Calculated properties

## wurtzite AlN in P63mc, -0.5% biaxial strain in the (0001) plane
PBE+D4 results
calculated bandgap energy: 4.36 eV
measured: unstrained AlN (P63mc): band gap = 6.28 eV

## GaAlN₂ in P3m1, on the lattice of InAlN2
HSEsol results
calculated bandgap energy: 2.74 eV